First-principles data

Task: estimate the r2SCAN result for W2CoPt (Pmm2).
Answer: enthalpy of formation 0.02 eV per atom

Q: What does r2SCAN give for orthorhombic Cd₄S₂SeTe (Pmmm)?
A: The ρ is 6.467 g/cc, the mean distance to the closest neighbouring atom is 2.801 Å, the cell length a is 4.023 Å, the b is 5.691 Å, the cell parameter along the c axis is 8.079 Å and the Cd-site bond length averaged over the 6 nearest neighbours is 2.850 Å.

Q: What does PBEsol give for NbCrPb (P-62m)?
A: The mean atomic volume is 18.0 Å^3/atom.

Q: What does HSE03 give for a sheet of Sn2SSe (remark: doubtful: the k-points may have missed a band edge, or a crossing of bands)?
A: The EA is 3.16 eV.

Q: What does MACE-MPA-0 (machine-learned potential) give for rhombohedral LaO₆Ru₂Sb (R3)?
A: The mean atomic volume is 12.6 Å^3/atom.

Task: estimate the PET-OMat-S (machine-learned potential) result for PtPdSi4 (R-3m).
Answer: enthalpy of formation -0.18 eV per atom

Task: estimate the r2SCAN result for alpha-quartz SiO2 (P3221).
Answer: bulk modulus K 38 GPa
Experimentally, it has a bulk modulus of 39 GPa (quartz, 298 K).

Task: estimate the PBE result for LiAgCuTe2 (C2/m).
Answer: DOS near E_F (about ±0.2 eV) 0.374 states/eV per atom

Task: estimate the LDA result for monoclinic InN₂Sc (C2/m) (uniaxial strain ∥ [001]: +0.8%).
Answer: average electron effective mass 0.15 m_e

Task: estimate the PBE result for TiW3C2 (P63/mmc) (on the lattice of HfW3C2).
Answer: DOS near E_F (about ±0.4 eV) 0.809 states/eV per atom

Q: What does PBE give for hexagonal Be₃Bi₂GaP (P6̄m2)?
A: The mean atomic volume is 20.4 Å^3/atom.

Q: What does revTPSS give for tetragonal rutile vanadium dioxide (under biaxial strain of +2.4% in the (001) plane)?
A: The magnetic moment per atom is 0.33 μB per atom.

Q: What does rev-vdW-DF2 give for Ru2Cl3I3 (Amm2)?
A: The ρ is 5.235 g/cc, the mean distance to the closest neighbouring atom is 2.498 Å, the cell length a is 5.845 Å, the b is 11.27 Å, the cell parameter along the c axis is 6.638 Å and the Ru-site bond length averaged over the 8 nearest neighbours is 2.627 Å.

Task: estimate the r2SCAN+D3(BJ)-ATM result for KNbO3 (P4mm) (-2.25% uniaxial strain along [110], other dimensions held) (remark: doubtful).
Answer: orientationally averaged effective hole mass (harmonic average) 1.461 m_e

Q: What does r2SCAN+D3(BJ) give for Ti2CO2 (I4/mmm) (at 6 GPa)?
A: The mean atomic volume is 11.5 Å^3/atom.

Task: estimate the PBE+D3(BJ) result for orthorhombic AlAs₂I₂V (Amm2).
Answer: maximum first-shell Al–neighbour separation r_max 2.550 Å

Task: estimate the LDA result for trigonal CHf₄N₅Nb₂ (P3̄m1).
Answer: DOS near E_F (about ±0.4 eV) 0.246 states/eV per atom

Task: estimate the PET-OMAD-S (machine-learned potential) result for rhombohedral N₆RuTa₅ (R3) (pressurized to 6 GPa).
Answer: mean atomic volume 12.6 Å^3/atom

Task: estimate the MACE-MPA-0 (machine-learned potential) result for CaTaNb2O6 (Amm2).
Answer: mean atomic volume 12.7 Å^3/atom

Task: estimate the PET-OMAD-S (machine-learned potential) result for monoclinic Ge₆SiSn (Cm) (under biaxial strain of -1.5% in the (001) plane).
Answer: E(ε) − E(0) 3.966 meV per atom and average in-plane normal stress (+ tensile, − compressive) -1.811 GPa

Q: What does revPBE+D3(BJ) give for tetragonal Mg₃SSe₂ (I4̄m2) (remark: without LO-TO splitting)?
A: The highest optical phonon frequency at Γ is 366 cm-1.

Q: What does PBE+D3(BJ) give for monoclinic NbS₄W (Cm) (under biaxial strain of -2.4% in the (100) plane)?
A: The maximum first-shell S–neighbour separation r_max is 2.442 Å and the ε_zz (z normal to the (100) plane) is 0.708 %.

Q: What does LAK give for monoclinic AlGaIn₂O₆ (Cm) (remark: doubtful: it includes the strain energy of another functional's geometry)?
A: The enthalpy of formation is -2.24 eV per atom.

Q: What does PBE give for PbRuP2 (R3m) (at 4 GPa)?
A: The DOS near E_F (about ±0.2 eV) is 0.628 states/eV per atom and the mean magnitude of the group velocity on the Fermi surface is 4.703 10⁵ m/s.

Task: estimate the PET-OMat-S (machine-learned potential) result for CdZnS2 (R3m) (on the lattice of CdZnSe2).
Answer: lowest optical-branch frequency at the BZ center (negative for an imaginary mode) 59.15 cm-1

Task: estimate the Stillinger-Weber (force field) result for wurtzite mercury telluride (P6₃mc) (under biaxial strain of -1.5% in the (112̄0) plane).
Answer: lowest optical-branch frequency at the BZ center (negative for an imaginary mode) 37.31 cm-1

Task: estimate the PBEsol result for rhombohedral AlB₂GaN₄ (R3m).
Answer: elastic constant C33 672.3 GPa, elastic constant C44 117.6 GPa, polycrystalline Poisson's ratio ν (Hill average) 0.271, Vickers hardness predicted by an empirical model 20.58 GPa, polycrystalline longitudinal elastic wave velocity v_l 10.00 km s⁻¹ and aggregate shear-wave velocity V_S 5.611 km s⁻¹

Task: estimate the MACE-MPA-0 (machine-learned potential) result for rhombohedral AlC₂LiO₆ (R3̄).
Answer: bulk modulus K 73 GPa

Q: What does r2SCAN give for orthorhombic GeNiPdSi (Pmn2₁)?
A: The mean atomic volume is 14.1 Å^3/atom.

Q: What does PBEsol give for trigonal BaHf₃O₉Sr₂ (P3̄m1)?
A: The average electron effective mass is 0.46 m_e.

Q: What does PBEsol give for AsTe (Fm-3m) (-0.5% biaxial strain in the (001) plane)?
A: The DOS near E_F (about ±0.2 eV) is 0.516 states/eV per atom, the mean magnitude of the group velocity on the Fermi surface is 15.20 10⁵ m/s, the E(ε) − E(0) is 0.664 meV per atom and the average in-plane normal stress (+ tensile, − compressive) is -0.849 GPa.

Q: What does PBE give for tetragonal Cu₂HgSe₄Si (I4̄) (under biaxial strain of -2.4% in the (001) plane) (remark: doubtful)?
A: The average in-plane normal stress (+ tensile, − compressive) is -1.635 GPa.